{"formula": "AuZn6Ga12", "sg": "R-3", "xc": "r²SCAN", "mean Bader basin volume (Au) [Å³]": 24.9, "mean Bader basin volume (Zn) [Å³]": 15.8, "mean Bader basin volume (Ga) [Å³]": 18.0}
{"formula": "Bi14MoO24 (bismuth molybdenum oxide)", "sg": "I4/m, no. 87", "xc": "r2SCAN shifted to the HSE06 gap + spin-orbit coupling", "refractive index at 589 nm (across c)": 2.54, "refractive index at 589 nm (along c)": 2.29}
{"formula": "La2MgRh3Sb4 (lanthanum magnesium rhodium antimonide)", "sg": "P-4m2, no. 115", "xc": "r²SCAN", "mean interband ε2 from 800 to 2500 nm": 22}
{"formula": "CaY2Ag3In3", "sg": "Amm2", "xc": "r²SCAN", "absorption of a small sphere in water (400 to 700 nm) [μm²/μm³]": 18, "absorption of a small sphere in water (700 to 1350 nm) [μm²/μm³]": 4.8}